Calculated properties

| formula | space group | system | theory | remark | M_tot per cell [μ_B] | largest local spin magnetic moment μ_spin [μ_B] |
|---|---|---|---|---|---|---|
| Cu2TeBr6 | R-3 | neutral Br vacancy, 36-atom cell | r2SCAN+D3(BJ) | - | 1 | 0.338 |
| Nb2Gd2PO7 | No. 1 | distant pair | PBEsol+U | - | 28 | 6.855 |
| Al6Ge5 | No. 167 | Cr incorporated on the Al sublattice, 1 in every 24 substituted | hybrid DFT (HSE06) | doubtful: the moment doesn't fit the electron count, so bands are partly filled on this k-mesh | 3.5 | 3.669 |
| monoclinic ZrO2 | P21/c | Ru substituting for Zr, 6.25% Ru | DFT (r2SCAN) | - | 2 | 1.259 |